Computed values

r2SCAN on r2SCAN+rVV10 geometries run on amorphous SiO₂ bearing 2.1 trimethylsiloxy (OSiMe3) groups and 2.1 OH per nm², O atom (in C5H10O2; bonded to H and C; donating an H bond to O) of reacted tBuCOOH (turned into C6H13O2 (with CH3 from the slab, on Si)), coverage 0.69 per nm² (remark: one small patch, and a learned potential made the glass; the surface is metastable, as it has a lower form; other products may be lower) finished: net Bader charge of the oxygen atom in the ground state = -1.23 e, net Bader charge of the core-ionized oxygen atom, core-hole charge included = -0.76 e, adsorbate's uptake of Bader electrons in response to core ionisation (overstates the charge transfer) = 0.26
LAK on r2SCAN geometries run on amorphous InGaZnO4 (cooled at 270 K/ps), O atom (neighbours Ga at 1.83 Å (which has 3 O), In at 2.05 Å (4 O), In at 2.15 Å (6 O); 3.7 Å from the defect) at an O vacancy holding one H (charge 0; as H on metal; the missing O was bonded to 2 In and 1 Ga; nearest metals In at 2.0 Å, In at 2.1 Å, Ga at 2.2 Å, Ga at 3.4 Å and In at 3.5 Å) (remark: a learned potential made the glass; the structure isn't a minimum in HSE06; this form is never the stable one in HSE06) finished: local s spin magnetization inside the PAW sphere = 0.006 electrons, p component of the local spin magnetization in the PAW sphere = 0.081 electrons
r2SCAN+rVV10 run on individual Co adatom on Pt(111) in the presence of 0.25 ML of coadsorbed I (remark: this method missed its lab check on metal adatoms; the adatom is metastable, as it's lower once it enters or rearranges the surface; the slab's magnetism may be an artefact; the added element's arrangement is assumed) finished: energy of adsorption from the free atom (negative for stable adsorption) = -4.610 eV
DFT (r2SCAN) run on indium monophosphide (space group F4̄3m, #216), ordered alloy formed by replacing 1 out of every 8 In atoms with Sn, neutral In7SnP8 cell of symmetry F-43m (remark: good to about 1 Å³) finished: volume change per Sn atom relative to the pure host = 7.6 Å^3
optB88-vdW//rev-vdW-DF2 run on reaction Ni(CO)* → Ni* + CO* on Si-terminated NiSi2(111) precovered with 15.6 Ni per nm², 1.15 nm² cell (remark: this method puts whole depositions too far uphill) finished: ΔE_rxn (species adsorbed separately) = 0.30 eV
DFT (r2SCAN) run on wurtzite GaN (space group P63mc), Ca on Ga's site next to Ge on Ga's site, charge 0 finished: Bader charge of one N atom 3.7 Å from the defect center = -1.67 e, Bader charge of one Ga atom 4.0 Å from the defect center = 1.61 e, mean QTAIM charge q(Ga) of 2 atoms 4.2 Å from the centre of the defect = 1.62 e, mean QTAIM charge q(Ga) of 2 atoms 4.6 Å from the centre of the defect = 1.62 e
rev-vdW-DF2//r2SCAN+rVV10 run on N adsorbed on Ge(110):H, one H per top Ge atom, coverage 0.74 per nm² (remark: not checked against measurements; at best metastable, as a reacted form is lower in r2SCAN+rVV10; a bond of the surface opens) finished: energy of adsorption, negative when adsorption is favorable = -3.22 eV, adsorption energy referenced to half a gas-phase N₂ molecule = 1.94 eV
DD-r2SCAN run on hafnium zirconate (space group Pc, #7), Y substituting for Zr paired with a missing O atom, on the O site with 1 Hf + 2 Zr neighbours at a mean 2.11 Å, net spin 1 μB at charge 0 and 0 μB at charge -1, in a metastable form at charge -1 (remark: the pair isn't bound at some charges) finished: trap level E_t − E_v (0/-) = 4.87 eV, trap depth E_c − E_t (0/-) = 1.46 eV
harmonic transition-state theory on rev-vdW-DF2 run on elementary step SiClI₂* → SiI₂* + Cl* over the silicon-terminated (021) facet of C49-phase TiSi₂ (axis convention a < c < b) (remark: this method missed its lab check on barriers; the surface itself rearranges; an adsorbate has partly split) finished: base-10 logarithm of the forward reaction rate constant in s⁻¹ at 200 °C = 7.4, base-10 logarithm of the forward reaction rate constant in s⁻¹ at 300 °C = 8.4, base-10 logarithm of the forward reaction rate constant in s⁻¹ at 400 °C = 9.1
hybrid DFT (HSE06) run on nitrided SiO₂ on the (112̄0) face of 4H-SiC, C atom (bonded to 1 C at 1.65 Å and 3 Si at 1.92 to 1.94 Å; bonded to the added C; 3.8 Å into the 4H-SiC from the interface) at C on Si's site (charge 0; 3.7 Å into the 4H-SiC from the interface) in a stack (remark: one small model of the interface) finished: ground-state intrinsic atomic orbital (IAO) charge on the carbon atom = -0.77 e
HSE06 on r2SCAN geometries run on amorphous In-Zn-O with In:Zn = 1:3, Zn atom (bonded to 4 O; 3.76 Å from the defect) at interstitial H (charge -1; as H on metal; nearest metals Zn at 1.6 Å, Zn at 1.7 Å, Zn at 2.7 Å, In at 2.9 Å and Zn at 3.2 Å) (remark: such values missed their lab check; a learned potential made the glass; usually not the lowest form at this charge; includes a lasting rearrangement of the glass) finished: nuclear quadrupole coupling constant C_Q of ⁶⁷Zn = 7.6 MHz
DFT (r2SCAN) run on amorphous Ga-Zn-O with Ga:Zn = 1:2, O atom (bonded to 1 Ga and 2 Zn; to 1 Ga and 3 Zn without the defect; 3.93 Å from the defect) at interstitial H (charge -1; as a hydroxyl; nearest metals Ga at 2.4 Å, Ga at 2.5 Å, Zn at 2.8 Å, Ga at 2.8 Å and Zn at 3.3 Å) (remark: not checked against measurements; a learned potential made the glass; it may ionize in a larger cell; metals trap two of the electrons, and in HSE06 such forms are almost never as stable as charge +1; includes a lasting rearrangement of the glass; without the cell's charged background, about 0.2 eV higher per unit of positive charge; with the core hole its sign may differ) finished: initial-state chemical shift of the O 1s binding energy from its mean in the defect-free film = -0.33 eV, initial-state chemical shift of the O 1s XPS binding energy from the same atom's defect-free value = -0.12 eV
hybrid DFT (HSE06) run on Zn interstitial at the a-SiO₂/a-InGaZnO₄ interface, structural model 2, 0.0 Å into the amorphous InGaZnO4 from interface 1, bonded to 4 O at charge +2 (remark: one site in one model; shallow levels aren't counted; includes a wider rearrangement of the stack; the defect moves or rebonds away from this site) finished: stable defect charge from VBM to CBM of amorphous InGaZnO₄ = 2 e
hybrid DFT (HSE06) run on α-aluminum(III) oxide, Y substituting for Al paired with a missing O atom, charge +1, spin 1/2, about C1 symmetry, nucleus: O with 4 Al at 1.91 to 1.98 Å, 4.24 Å from the atom with the most spin finished: ¹⁷O HFC principal value A_ii (lowest in magnitude) = -20.0 MHz, ¹⁷O A-tensor eigenvalue of intermediate magnitude = -20.1 MHz, ¹⁷O A-tensor eigenvalue of largest magnitude = -32.7 MHz, core-polarization contribution to the ¹⁷O isotropic hyperfine coupling constant = 2.87 MHz
binary-encounter-Bethe (BEB) theory on G0W0 levels//ωB97X-D3(BJ) run on gaseous B(NMe3), name: (trimethylamine)boron (remark: not checked against measurements) finished: total ionisation cross section σ_ion for 50 eV electrons = 14.0 Å², total ionisation cross section σ_ion for 70 eV electrons = 14.5 Å², total ionisation cross section σ_ion for 100 eV electrons = 13.8 Å², total ionisation cross section σ_ion for 200 eV electrons = 10.7 Å², total ionisation cross section σ_ion for 500 eV electrons = 6.16 Å², total ionisation cross section σ_ion for 1000 eV electrons = 3.71 Å²
DFT (PBEsol) run on single CuInP₂S₆-type layer of CuSbP₂Se₆, uniform polarization reversal at fixed lattice (remark: not checked against measurements) finished: polarization switching barrier = 26.14 meV per 10-atom cell